Simulation summary

At the HSE06+D3(BJ) level, an atomically thin sheet of monoclinic HfTeSe4 [P2/m, no. 10] (1 layer) shows a calculated lowest direct bandgap of 1.494 eV and a mh* (harmonic average over directions) of 0.273 m0.
At the GGA-PBEsol level, a (001) slab of orthorhombic magnesium silicide (Mg2Si) [Pnma, no. 62] (12.0 Å film) shows a surface energy of 0.85 J/m2.
At the HSE level, the rhombohedral InGa3N2Sb2 (11-20) surface [R3m, no. 160] (3.8 Å film) shows an ionization potential (IP) of 5.49 eV.
At the HSEsol level, a (100) slab of orthorhombic magnesium lead tin selenide (MgPb2Sn2Se5) [Imm2, no. 44] (8.3 Å film) shows an electron affinity (EA) of 3.33 eV.